Computed values

Formula & Symmetry & Case & experiment & Method & Remark & Result \\
\hline
hexagonal MoSi$_2$N$_4$ & P6$_3$/mmc & - & - & HSE06 & - & mean atomic volume 11 Å³ per atom \\
orthorhombic lithium disilicate & Pbcn & - & - & HSE06 & - & calculated direct band gap 7.40 eV \\
O1-lithium titanium disulfide & - & - & - & r²SCAN & - & formation enthalpy -1.6 eV atom⁻¹ \\
Cd4SbP3 & Pc & - & - & r²SCAN & - & bulk elastic modulus 60 GPa \\
tetragonal ZnBeTe$_2$ & I-42d & - & - & G0W0 with the Wannier-Mott model (from r2SCAN) & with the binding by the Wannier-Mott model & calculated optical band gap (G0W0-BSE) 3.12 eV; lowest zero-momentum exciton energy E$_X$ (G0W0/BSE) 3.16 eV \\
Ag3TaO4 & P4122 & - & - & r2SCANh & - & calculated direct band gap 2.31 eV; calculated energy gap including spin-orbit interaction 1.99 eV; crystallographic density D$_x$ 8.43 g/cm3; E$_{hull}$ (compound itself excluded from the hull) 48 meV per atom \\
fergusonite yttrium niobate & C2/c & - & density = 5.52 g/cm³ & r2SCAN+rVV10 & - & crystallographic density D$_x$ 5.58 g/cm3; E$_{hull}$ (compound itself excluded from the hull) -118 meV per atom; cohesive energy (E$_{coh}$) 7.27 eV atom⁻¹ \\
β-MnTe$_2$O$_5$ & - & (001) surface plane & - & r2SCAN+U & - & E$_{surf}$ 0.3 J/m^2 \\
rhombohedral Li$_6$LaAs$_3$ & R-3m & temperature: 900, bands: hse06, carriers: electrons, doping: 19 & - & AMSET without the carriers' screening of phonons (r2SCAN's bands fitted to HSE06's, with spin-orbit coupling) & - & Seebeck coefficient calculated with AMSET at 900 K and an electron concentration of 10¹⁹ cm⁻³ -435 uV/K; peak n-type thermoelectric power factor S²σ at 900 K from AMSET 17.6 μW/(cm K²); AMSET-calculated best-axis power factor (PF) at 900 K, maximized over electron concentration 25.8 μW/(cm K²); n-type power factor anisotropy at 900 K (AMSET, best-axis peak over worst-axis value at the same doping) 11.7; maximum figure of merit zT under electron doping at 900 K using an assumed lattice thermal conductivity 0.85 \\
tetragonal ScHfN$_2$ & I4$_1$/amd & - & - & r²SCAN & - & r2SCAN electron-phonon resistivity at 300 K in the lowest-resistivity direction 10.67 micro-ohm cm; resistivity anisotropy ρ$_{max}$/ρ$_{min}$ (r2SCAN) 1.17; phonon-limited resistivity at 77 K from the Ziman formula (r2SCAN) 0.78 micro-ohm cm; temperature coefficient of resistivity (TCR) due to electron-phonon scattering at 300 K, calculated with r2SCAN 0.476 % per K; τ$_{Drude}$ (300 K, r2SCAN) 9.5 fs; plasma energy ħω_p (r2SCAN) 6.78 eV \\
trigonal GeSi$_3$O$_8$ & P3$_2$21 & - & - & r²SCAN & - & net magnetization 0.0 μB per atom \\
ZrBe2C2 & P-3m1 & - & - & r²SCAN & - & bulk elastic modulus 216 GPa \\